Simulation summary

When GaAl3P3As (R3m) (+3% uniaxial strain along [0001]) is calculated with PBEsol, the directionally averaged hole effective mass (harmonic mean) is 0.295 m0, the strain energy is 8.235 meV/atom and the applied uniaxial stress (σ > 0 for tension) is 4.246 GPa. When Li2PbGeS4 (I-4) (on the lattice of Li2PbGeSe4) is calculated with PBEsol, the directionally averaged hole effective mass (harmonic mean) is 1.140 m0.